Computed values

Task: estimate the r2SCAN result for tetragonal Cu2LiSbS4 (space group I-42m, #121) (on the lattice of LiCu2BiS4) (remark: without LO-TO splitting).
Answer: highest zone-center phonon 359 cm-1

Task: estimate the AM05 result for MnNi5 (space group Cmmm).
Answer: density of states within about 0.2 eV of the Fermi level 1.227 states/eV per atom, spin polarisation near the Fermi level -33.74 % and largest spin moment on one atom 3.181 μB